| formula | symmetry | case | functional | result | measured |
|---|---|---|---|---|---|
| NaSr2ReO6 | I4/m, No. 87 | - | r²SCAN with independent particles and HSE06's gap | electronic permittivity by independent particles 4.55; Abbe number 14.5; spread of the onset of absorption between polarisations 0.08 eV; limiting solar efficiency of a film 500 nm thick 0.5 %; absorption coefficient at 589 nm 0.00 per μm | - |
| zinc-blende GaP | F-43m | carriers: holes | a model fitted to full electron-phonon transport (PBEsol, on bands fitted to HSE06's, with spin-orbit coupling) | best power factor with holes, as a mean over directions, by a model fitted to full matrix elements 28 μW/(cm K²) | - |
| Ba2ScPaO6 | I4/m, No. 87 | - | DD-r²SCANH with spin-orbit coupling | computed band gap 6.0 eV | - |
| Li2O2 | Pnma, No. 62 | - | r²SCAN | density 2.37 g/cm³; energy above competing phases 15 meV/atom; cohesive energy 3.72 eV/atom | Li2O2 (P63/mmc): density = 2.31 g/cm³ |